Within PBE, a freestanding sheet of BiSb₃Te₆ (+3% biaxial strain in its plane) is found to have a directional harmonic mean hole mass ⟨1/mh*⟩⁻¹ of 0.570 m_0, a strain energy of 11.57 meV per atom and an average in-plane stress σ2D (+ tensile, − compressive) of 1.883 N/m.
Within r²SCAN+rVV10, PbSiN2 (P3m1) (+1% biaxial strain in the (0001) plane) is found to have a directional harmonic mean hole mass ⟨1/mh*⟩⁻¹ of 0.480 m_0, a strain energy of 3.348 meV per atom and a half-trace of the in-plane stress tensor (compression negative) of 3.459 GPa.
ordered PbS₀.₅Se₀.₅ (R3̄m) was studied in PBE (remark: doubtful), where its directional harmonic mean hole mass ⟨1/mh*⟩⁻¹ equals 0.128 m_0.
Within r2SCAN, LaSc₃O₆ (P3m1) is found to have a directional harmonic mean hole mass ⟨1/mh*⟩⁻¹ of 1.583 m_0.
Zn₃GaAlO₆ (R3m) (+1.5% uniaxial strain along [0001]) was studied in PBE, where its directional harmonic mean hole mass ⟨1/mh*⟩⁻¹ equals 1.159 m_0.
Within PBE, PbAl2TiO6 (Imm2) is found to have a directional harmonic mean hole mass ⟨1/mh*⟩⁻¹ of 1.303 m_0.
Ba₃ZrHf₂O₉ (P4/mmm) was studied in PBEsol (remark: doubtful), where its directional harmonic mean hole mass ⟨1/mh*⟩⁻¹ equals 1.151 m_0.
Within PBEsol, ZnTa₂O₆ (zinc tantalate) (P4₂/mnm) is found to have a directional harmonic mean hole mass ⟨1/mh*⟩⁻¹ of 1.870 m_0.
Within LDA, Pb₄SSe₂Te (R3m) (+1% biaxial strain in the (0001) plane, other dimensions held) (remark: doubtful) is found to have a directional harmonic mean hole mass ⟨1/mh*⟩⁻¹ of 0.126 m_0.
Within PBEsol, SrSnTi₂O₆ (P4/mmm) (remark: doubtful) is found to have a directional harmonic mean hole mass ⟨1/mh*⟩⁻¹ of 0.803 m_0.
BaCaTi₂O₆ (I4mm) (on the lattice of BaSrTi2O6) was studied in optB86b-vdW (remark: doubtful), where its directional harmonic mean hole mass ⟨1/mh*⟩⁻¹ equals 1.296 m_0.
B3 zinc(II) oxide was studied in r2SCAN, where its directional harmonic mean hole mass ⟨1/mh*⟩⁻¹ equals 0.502 m_0. Measurements on ZnO (wurtzite, P63mc) find a hole mass of 0.59 m_e.
PbZrO3 (P4mm) was studied in PBE, where its directional harmonic mean hole mass ⟨1/mh*⟩⁻¹ equals 0.578 m_0.
Within PBE, Ga₅AlAs₆ (Cm) is found to have a directional harmonic mean hole mass ⟨1/mh*⟩⁻¹ of 0.076 m_0.
Na₅AuO₂S (P4/mmm) (-2.4% biaxial strain in the (001) plane) was studied in GLLB-SC, where its directional harmonic mean hole mass ⟨1/mh*⟩⁻¹ equals 1.702 m_0.
Within GFN1-xTB (tight binding), Ti₃GeO₈ (P3m1) (remark: doubtful) is found to have a directional harmonic mean hole mass ⟨1/mh*⟩⁻¹ of 2.327 m_0.